Calculated properties

Q: What does r2SCAN meta-GGA give for the (010) face of orthorhombic Ga₆Mn₅ in Immm, no. 71 (d_slab = 9.2 Å)?
A: The work function Φ is 4.19 eV.

Task: estimate the MACE-MPA-0 (machine-learned potential) result for orthorhombic Na₂LiBa₃SbBi₂ in Amm2, no. 38.
Answer: VRH shear modulus G 14.06 GPa, VRH-averaged elastic modulus E 34.96 GPa, maximum zone-centre phonon frequency ω_max of the modelled cell 231.1 cm^-1, ΔE_mix vs. P6̄2m Na₃Ba₃SbBi₂ and P6̄2m Li₃Ba₃SbBi₂ -1.855 meV/atom, Poisson's ratio (Voigt–Reuss–Hill average) 0.243 and aggregate compressional wave velocity V_P 2.835 km/s

Task: estimate the r2SCAN+rVV10 result for In2CdGeSe4 in I-42m.
Answer: ΔH_f -0.42 eV/atom

Task: estimate the HISS result for tetragonal ZnPt₁₄V in P4/mmm, no. 123.
Answer: density of states within about 0.4 eV of the Fermi energy 0.686 states/eV per atom